Computed values

non-crystalline Al<sub>2</sub>O<sub>3</sub> with 7.2 surface OH groups per square nanometer, reaction O-H* + SiHCl3 → O-SiHCl2* + HCl, 1.11 nm² surface unit cell, gas-phase pressure of 10 Pa by transition-state theory on r²SCAN+rVV10 (remark: this method missed its lab check on sticking probabilities; includes a surface proton's move; one patch of a glass that a learned potential made; other bonds change too; the slab has a lower form) -> log10 of net reaction events per site per second at 150 °C, disregarding competing reactions 4.3, log10 of net reaction events per site per second at 250 °C, disregarding competing reactions 4.3, log10 of net reaction events per site per second at 350 °C, disregarding competing reactions 4.2, log10 of net reaction events per site per second at 450 °C, disregarding competing reactions 4.2